Computed values

1. LaIrGa3 (space group I4mm): PET-OMat-S (machine-learned potential) minimum optical phonon frequency ω_min at the Γ point (imaginary modes negative) 51.84 cm-1
2. Pt2NiCu5 (space group R3m): PET-OMat-S (machine-learned potential) minimum optical phonon frequency ω_min at the Γ point (imaginary modes negative) 34.68 cm-1
3. FePd5Cu6 (space group Immm): DFT (PBEsol) minimum optical phonon frequency ω_min at the Γ point (imaginary modes negative) 87.29 cm-1
4. Ag2Cu3In (space group Cm): DFT (PBEsol) minimum optical phonon frequency ω_min at the Γ point (imaginary modes negative) 65.57 cm-1
5. HfZrAsP (space group P-3m1): DFT (PBEsol) minimum optical phonon frequency ω_min at the Γ point (imaginary modes negative) 95.81 cm-1
6. In2Ga2PSb3 (space group R-3m): DFT (PBEsol) minimum optical phonon frequency ω_min at the Γ point (imaginary modes negative) 40.73 cm-1
7. ScRuPtSn (space group I-4m2): PET-OMat-S (machine-learned potential) minimum optical phonon frequency ω_min at the Γ point (imaginary modes negative) 111.9 cm-1
8. In4NP2As (space group Cm): PET-MAD-S 1.6 (machine-learned potential) minimum optical phonon frequency ω_min at the Γ point (imaginary modes negative) 56.02 cm-1
9. TlSbO4 (space group Cmmm): MACE-MPA-0 (machine-learned potential) minimum optical phonon frequency ω_min at the Γ point (imaginary modes negative) 73.29 cm-1
10. Mg3Zn2 (space group Immm): DFT-LDA minimum optical phonon frequency ω_min at the Γ point (imaginary modes negative) 85.03 cm-1
11. LuBiO2 (space group R-3m): vdW-DF-cx minimum optical phonon frequency ω_min at the Γ point (imaginary modes negative) 49.24 cm-1
12. CoNiAl3 (space group Imm2): MACE-MPA-0 (machine-learned potential) minimum optical phonon frequency ω_min at the Γ point (imaginary modes negative) 94.46 cm-1
13. Pd4Ni5 (space group I4/mmm): DFT (PBEsol) minimum optical phonon frequency ω_min at the Γ point (imaginary modes negative) 112.9 cm-1
14. Pd2CuSn4 (space group R-3m): DFT (PBEsol) minimum optical phonon frequency ω_min at the Γ point (imaginary modes negative) 52.99 cm-1
15. CoCu3Sn6 (space group P21/c): PET-OMat-S (machine-learned potential) minimum optical phonon frequency ω_min at the Γ point (imaginary modes negative) 16.56 cm-1
16. Hf2Zr7 (space group P-62m): DFT (PBEsol) minimum optical phonon frequency ω_min at the Γ point (imaginary modes negative) 49.64 cm-1
17. Y4Ag3Zn (space group P4/mmm): DFT (PBEsol) minimum optical phonon frequency ω_min at the Γ point (imaginary modes negative) 53.84 cm-1
18. Sc3Hf2N4 (space group C2/m): DFT (PBEsol) minimum optical phonon frequency ω_min at the Γ point (imaginary modes negative) 131.7 cm-1
19. Ag3Cu4 (space group Cm): DFT (PBEsol) minimum optical phonon frequency ω_min at the Γ point (imaginary modes negative) 81.74 cm-1
20. Sc4Rh5In (space group P4/mmm): PET-OMAD-S+D3(BJ) (machine-learned potential) minimum optical phonon frequency ω_min at the Γ point (imaginary modes negative) 58.56 cm-1
21. Cd3HgSeTe3 (space group Cm): Stillinger-Weber (force field) minimum optical phonon frequency ω_min at the Γ point (imaginary modes negative) 51.57 cm-1
22. Co4Pt2Cu (space group R-3m): EAM (force field) minimum optical phonon frequency ω_min at the Γ point (imaginary modes negative) 35.82 cm-1
23. MgCo4Ga3 (space group R-3m): DFT (PBEsol) minimum optical phonon frequency ω_min at the Γ point (imaginary modes negative) 132.4 cm-1
24. ZrCrAlC (space group P-6m2): MACE-MPA-0 (machine-learned potential) minimum optical phonon frequency ω_min at the Γ point (imaginary modes negative) 85.20 cm-1